When substitutional nitrogen on the oxygen site next to substitutional nitrogen on the oxygen site (N$_{O}$–N$_{O}$) in rocksalt magnesium oxide (charge +1, spin 1/2, about D2h symmetry, nucleus: Mg with 4 O at 1.95 to 2.20 Å and 2 N at 1.97 Å, 1.97 Å from the atom with the most spin, mean of 2 alike) is calculated with HSE06 (remark: this charge is never the stable one), the ²⁵Mg quadrupolar coupling constant C$_{Q}$ is 16.2 MHz, the asymmetry parameter η is 0.14, the N↑ − N↓ in the atom's Voronoi cell is -0.002 electrons, the l = 0 projected spin population in the atom's PAW sphere is -0.001 electrons, the integrated p spin density inside the atomic PAW sphere is -0.002 electrons and the d-projected spin magnetization within the atom's PAW sphere is -0.001 electrons.